Relaxed structures from a DFT study of the gas-phase ligand exchange MoO2Br2 + TiCl4 → MoO2BrCl + TiBrCl3

They can include metastable forms and fragments. Learned potentials proposed many of the starting structures.

An intermediate (2 Br, 4 Cl, 1 Mo, 2 O and 1 Ti atoms, singlet), relaxed in ωB97X-D3(BJ):
10
pbc="F F F"
Mo 0.813 0.158 -1.181
Br -0.063 2.428 -0.985
Br 0.744 -2.278 -1.042
O 2.362 0.428 -1.608
O 0.821 0.134 0.708
Ti -0.67 -0.139 1.611
Cl -0.271 -0.006 -3.158
Cl -0.5 -1.944 2.79
Cl -2.141 -0.36 0.012
Cl -1.095 1.579 2.854

An intermediate (2 Br, 4 Cl, 1 Mo, 2 O and 1 Ti atoms, singlet), relaxed in ωB97X-D3(BJ):
10
pbc="F F F"
Mo 0.287 0.451 1.829
Br 1.36 -1.226 0.166
Br -1.572 1.421 3.04
O 1.092 -0.315 3.062
O 1.197 1.756 1.38
Ti -0.204 -0.567 -1.757
Cl -2.097 -0.842 -2.789
Cl -1.54 -0.158 0.22
Cl 0.482 1.41 -2.194
Cl 0.995 -1.929 -2.958
